Simulation summary

r²SCAN ΔSCF on r²SCAN+rVV10 geometries gives a surface Zr atom (bonded to 6 O, and to N of the adsorbate; 1.6 Å below the adsorbate-free surface's top heavy atom) beside intact adsorbed SiH2(NHtBu)2 on monoclinic ZrO2(-111) hydroxylated to 4.5 bridged OH groups/nm² (adsorbate coverage of 0.75 per nm²) (remark: its lab check passed, but had no case like this; its calibration, in a metal, may not carry over; a bond of the surface opens; less sure for a transition metal in a compound) a core-level Zr 3d5/2 binding energy (from the vacuum level of the adsorbate-free surface, calibrated to one measured line) of 185.91 eV.